Simulation summary

## CaRhSn2 (space group Cmcm), (001) surface, 7.5 Å film
r²SCAN results
remark: doubtful
average DOS within approximately ±0.2 eV of the Fermi level: 0.476 states/eV per atom

## Sn₂Cu₂La₃(100) surface (space group Immm), 4.4 Å film
GGA-PBEsol results
average DOS within approximately ±0.2 eV of the Fermi level: 0.925 states/eV per atom
spin polarization near EF: 21.38 %
largest local spin magnetic moment μ_spin: 0.037 Bohr magnetons

## W3Mo2 (space group Fmmm)
r²SCAN results
average DOS within approximately ±0.2 eV of the Fermi level: 0.468 states/eV per atom

## Mn₂WTa₃ (space group P4/mmm)
LDA results
average DOS within approximately ±0.2 eV of the Fermi level: 0.624 states/eV per atom

## AgTaHf(101) surface (space group P4/nmm), 12.8 Å film
GGA-PBEsol results
average DOS within approximately ±0.2 eV of the Fermi level: 0.956 states/eV per atom

## AgLaMgSi₂ (space group I4̄m2)
OFR2 results
average DOS within approximately ±0.2 eV of the Fermi level: 0.466 states/eV per atom

## BaPt2Sb2 (space group C2/m), (110) surface, 4.8 Å film
r2SCAN+rVV10+SOC results
average DOS within approximately ±0.2 eV of the Fermi level: 0.496 states/eV per atom

## InCu₂Pt₃(010) surface (space group Cmmm), 18.1 Å film
HSE results
average DOS within approximately ±0.2 eV of the Fermi level: 0.287 states/eV per atom

## In₅S₇(110) surface (space group C2/m), 3.6 Å film
PBEsol+D3(BJ) results
average DOS within approximately ±0.2 eV of the Fermi level: 0.405 states/eV per atom

## VTaSi(001) surface (space group Pnma), 11.8 Å film
HSE results
average DOS within approximately ±0.2 eV of the Fermi level: 0.439 states/eV per atom

## La₂Cu₂GeSn(112̄0) surface (space group P6̄m2), 8.8 Å film
r2SCAN+SOC results
remark: doubtful
average DOS within approximately ±0.2 eV of the Fermi level: 0.372 states/eV per atom

## Al₄CuCo₃(110) surface (space group P4/mmm), 8.0 Å film
GGA-PBEsol results
average DOS within approximately ±0.2 eV of the Fermi level: 0.635 states/eV per atom

## Ga₂Pt₂Rh(101̄0) surface (space group P3̄m1), 10.7 Å film
LDA results
average DOS within approximately ±0.2 eV of the Fermi level: 0.307 states/eV per atom

## FeRuLaP₂ (space group I4̄m2)
LDA results
average DOS within approximately ±0.2 eV of the Fermi level: 0.671 states/eV per atom

## AuPtCaSr(110) surface (space group F4̄3m), 5.1 Å film
r2SCAN+rVV10 results
remark: doubtful
average DOS within approximately ±0.2 eV of the Fermi level: 0.433 states/eV per atom

## cubic GaPu₃(311) surface, 5.4 Å film
GGA-PBEsol results
remark: not the ground state
average DOS within approximately ±0.2 eV of the Fermi level: 4.180 states/eV per atom
spin polarization near EF: 80.05 %
largest local spin magnetic moment μ_spin: 5.268 Bohr magnetons

## Co₃Fe₅ (space group I4/mmm)
PBEsol+SOC results
average DOS within approximately ±0.2 eV of the Fermi level: 0.459 states/eV per atom
largest local spin magnetic moment μ_spin: 2.687 Bohr magnetons
largest orbital moment magnitude on any atom: 0.076 Bohr magnetons

## In₃Zr₅(110) surface (space group Fmmm), 7.6 Å film
r2SCAN+rVV10 results
average DOS within approximately ±0.2 eV of the Fermi level: 1.200 states/eV per atom

## Al₃Cu₂Ni (space group P4/mmm)
LDA results
average DOS within approximately ±0.2 eV of the Fermi level: 0.229 states/eV per atom

## WMoGe2Si2 (space group Amm2)
GGA-PBEsol results
average DOS within approximately ±0.2 eV of the Fermi level: 0.139 states/eV per atom

## Nb2MoCo (space group Fm-3m)
r²SCAN results
average DOS within approximately ±0.2 eV of the Fermi level: 0.629 states/eV per atom
mean Fermi speed: 3.989 10⁵ m/s
spin polarization near EF: 49.90 %
Voigt–Reuss–Hill shear modulus: 84.90 GPa
Young's modulus (Voigt–Reuss–Hill average): 223.1 GPa
second-order elastic constant C11: 319.1 GPa

## Al₃NiRu₂ (space group P4/mmm)
MGGAC results
average DOS within approximately ±0.2 eV of the Fermi level: 0.470 states/eV per atom

## PtVB(001) surface (space group Cmcm), 7.3 Å film
r2SCAN+SOC results
average DOS within approximately ±0.2 eV of the Fermi level: 0.699 states/eV per atom

## Ni₅Ge, slab cut parallel to the (100) plane, about 11 Å thick, with Pd for the outermost Ni
GGA-PBEsol results
average DOS within approximately ±0.2 eV of the Fermi level: 1.147 states/eV per atom
spin polarization near EF: -34.63 %
largest local spin magnetic moment μ_spin: 0.304 Bohr magnetons